Calculated properties

r2SCAN+D3(BJ) run on PtNb2Se6 (C2/m), sheet, 2 layers finished: density of states within about 0.2 eV of the Fermi level = 0.178 states/eV per atom